Calculated properties

- Si(110) with a monolayer of H (one on each outermost Si atom), etch step (*Si)(*SiH)2SiBr + HBr(g) → (*SiH)2SiBr2 + *SiH (HBr breaking the Si-Si back bond), 1.25 nm² cell: r2SCAN+rVV10 Si-Br distance at the transition state (a bond that the reaction forms) 2.48 Å, Si-H distance at the transition state (a bond that the reaction forms) 2.20 Å, Br-H distance at the transition state (a bond that the reaction breaks) 1.50 Å, Si-Si distance at the transition state (a bond that the reaction breaks) 2.93 Å, lower bound on the transition state's imaginary frequency 535 cm-1